r2SCAN+rVV10 gives a lone yttrium adatom on monolayer MoS$_{2}$ a shortest distance to an S atom at the transition state of the lowest-barrier hop of 2.36 angstrom, an adatom z coordinate at the saddle point of the easiest hop, with the clean surface's topmost atom at z = 0 of 1.49 angstrom, a Bader charge at the saddle point of the lowest-barrier hop of 1.67 e and a magnitude of the adatom's Hirshfeld spin moment at the transition state of the lowest-barrier hop of 0.30 μ_B.